First-principles data

Compound; System; Theory; Remark; Isotropic N-14 hyperfine coupling of the atom with the most spin (charge state +2) [MHz]
a Ga vacancy near the interface of Si3N4 on the polar faces of Al0.25Ga0.75N; 5.8 Å into the Al0.25Ga0.75N from interface 1, the metal face, (0001), of Al0.25Ga0.75N against Si3N4, at a site bonded to 4 N; HSE; "one site in one model; the defect moves or rebonds away from this site; this method missed its lab check"; 59.9